NaAgHgGeSSe3 in P1 by TM (remark: doubtful: it includes the strain energy of another functional's geometry) => mixing energy relative to Ag2HgGeSSe3 and Na2HgGeSSe3 in the Cm structure 18.52 meV/atom